{"compound": "Ca-doped polar orthorhombic Hf0.5Zr0.5O2 (Pca2₁) with Ca on 3.12% of cation sites and charge-compensating vacancies on 1.56% of O sites", "system": "(001) film at +3% biaxial strain, one quasi-random Zr16Hf15CaO63 cell, single domain, axis 1 the long one and 3 along the polarization as counted from fluorite", "method": "r²SCAN+rVV10", "clamped-ion piezoelectric constant e33 [C/m²]": 0.52, "ionic contribution to the piezoelectric coefficient e33 [C/m²]": -2.97, "unrelaxed-ion elastic constant C33 [GPa]": 400}
{"compound": "polar o-Hf0.5Zr0.5O2 co-doped on the cation sublattice with Y (12.5%) and Ta (12.5%)", "system": "stress-free, one quasi-random Hf12Zr12Y4Ta4O64 cell, single domain, axis 1 the long one and 3 along the polarization as counted from fluorite", "method": "r²SCAN+rVV10", "clamped-ion piezoelectric constant e33 [C/m²]": 0.63, "ionic contribution to the piezoelectric coefficient e33 [C/m²]": -2.32, "unrelaxed-ion elastic constant C33 [GPa]": 434}
{"compound": "wurtzite AlN co-doped with Mg (25% of cation sites) and Ta (12.5% of cation sites)", "system": "(0001) film at 0% biaxial strain, one quasi-random Al30Mg12Ta6N48 cell, single domain", "method": "r²SCAN+rVV10", "clamped-ion piezoelectric constant e33 [C/m²]": -0.46, "ionic contribution to the piezoelectric coefficient e33 [C/m²]": 2.51, "unrelaxed-ion elastic constant C33 [GPa]": 403}
{"compound": "polar o-phase of ZrO2 (Pca2₁)", "system": "(001) film at -2% biaxial strain, single domain, axis 1 the long one and 3 along the polarization as counted from fluorite", "method": "r²SCAN+rVV10", "clamped-ion piezoelectric constant e33 [C/m²]": 0.70, "ionic contribution to the piezoelectric coefficient e33 [C/m²]": -1.68, "unrelaxed-ion elastic constant C33 [GPa]": 436}